Computed values

Within rev-vdW-DF2, γ-InSe (ε_biax = +1.2% in the (0001) plane) is found to have a lowest optical phonon at the zone centre (negative if imaginary) of 37.99 cm⁻¹.
Within PBEsol+DMFT, Heusler HfCo₂Ga is found to have a calculated band gap of 0.0 eV.
Within LDA+SOC, WGe (#198) (uniaxially strained by -1.5% along [111]) is found to have a density of states within about 0.2 eV of the Fermi level of 0.610 states/eV per atom.
RuPtO4 (Cmmm) (-2.4% biaxial strain in the (001) plane) was studied in AM05, where its density of states within about 0.2 eV of the Fermi level equals 0.627 states/eV per atom, its energy relative to the unstrained cell equals 16.23 meV/atom and its mean in-plane stress, positive in tension equals -10.21 GPa.
Within PET-MAD-S 1.6 (machine-learned potential), LiCuAl₂SeTe₃ (#1) is found to have a transverse speed of sound in a polycrystal of 2.118 km/s and an elastic Debye temperature of 235.0 K.
Within LAK, CsCl-type CoHf (using the CoIn cell parameters) is found to have a density of states within about 0.2 eV of the Fermi level of 0.297 states/eV per atom, a mean Fermi velocity of 6.263 10⁵ m/s, a spin polarisation near the Fermi level of 75.87 % and a largest spin moment on one atom of 1.630 μB.
Within HSE, VW₂CN₂ (#5) (at 10 gigapascals) is found to have a density of states within about 0.2 eV of the Fermi level of 0.274 states/eV per atom.
Cd5S3Te2 (R3m) was studied in PET-OMAD-S (machine-learned potential), where its volume equals 28 Å³/atom.
LaAgTe (#129) (uniaxially strained by +0.75% along [100]) was studied in r²SCAN, where its calculated band gap equals 0.0 eV.
Within r2SCAN+D3(BJ), TeSe3O8 (Ama2) is found to have a mean distance from Te to its 3 nearest neighbours of 1.913 Å.
Within N12-SX, Mg₂CdZnTe₄ (#115) is found to have a calculated smallest direct gap of 2.442 eV.
Within PBEsol+D3, Al3PAs2 (Cmc21) is found to have a hole mass (harmonic mean over directions) of 0.341 m_e.
ZnCd₃S₂Se₂ (#8) was studied in r²SCAN, where its highest zone-centre vibration of the computed cell equals 282.1 cm⁻¹ and its energy of mixing from Cd2SSe and Zn2SSe in the Cm structure equals 15.88 meV/atom.
Zn5SSe4 (R3m) was studied in Stillinger-Weber (force field), where its volume equals 22 Å³/atom.
Within HSE, HfWRuC (#187) is found to have a calculated band gap of 0.0 eV.
Within r²SCAN, face-centered cubic Ir is found to have an electron-phonon coupling constant λ of 0.426 and an electrons' mean free path at 300 K of 8.622 nm. Experiment gives Ir (Fm-3m) an electron–phonon coupling constant of 0.34 (by McMillan's formula, from Tc and Debye temperature with mu* = 0.13).
CdAl₂O₄ (#62) was studied in r²SCAN, where its volume equals 9 Å³/atom.
ordered Sc₀.₄Ga₀.₆N (#44) was studied in r²SCAN, where its mean electron effective mass equals 0.82 m_e.
ScZr2N2 (Immm) was studied in GGA-PBEsol, where its volume equals 14 Å³/atom.
KY₂F₇ (#65) (using the KSc₂F₇ cell parameters) was studied in r2SCAN+D3(BJ)-ATM, where its calculated band gap equals 7.1 eV.
Nb5TaSn2 (P-4m2) was studied in r2SCAN+SOC, where its volume equals 19 Å³/atom.
Ga₃GeCN₃ (#6) was studied in r²SCAN, where its calculated band gap equals 2.5 eV.
La₂Cu₂Al₅Ga (#38) was studied in MACE-MPA-0 (machine-learned potential), where its volume equals 20 Å³/atom.
NbTiPtSe₆ (#156) was studied in r2SCAN+D3(BJ), where its lowest optical phonon at the zone centre (negative if imaginary) equals 21.98 cm⁻¹.
Within SCAN, BaPd2Al3 (P6/mmm) is found to have a calculated band gap of 0.0 eV.
Within r2SCAN+D3(BJ), Ti₂SnSe₆ (#164) is found to have a lowest optical phonon at the zone centre (negative if imaginary) of 19.62 cm⁻¹.
Within MACE-MPA-0 (machine-learned potential), Nb₂AuC (#166) (+1.5% (10-10) biaxial strain, out-of-plane dimension fixed) is found to have a lowest optical phonon at the zone centre (negative if imaginary) of 62.97 cm⁻¹.
Nb2V2CN3 (P3m1) was studied in r2SCAN+SOC, where its formation energy equals -0.9 eV/atom.
Within r²SCAN, In4BP5 (R3m) (remark: without LO-TO splitting) is found to have a highest zone-center phonon frequency of 711 cm-1.
Within GGA-PBEsol, ordered LuTe₀.₅S₀.₅ (#160) is found to have a formation energy of -1.6 eV/atom.
TaCr2C2N (Amm2) was studied in GGA-PBEsol, where its density of states within about 0.4 eV of the Fermi level equals 0.348 states/eV per atom and its highest zone-centre vibration of the computed cell equals 704.0 cm⁻¹.
Within HSE, Ca₂Rh₃Cd (#166) is found to have a lowest optical phonon at the zone centre (negative if imaginary) of 60.98 cm⁻¹.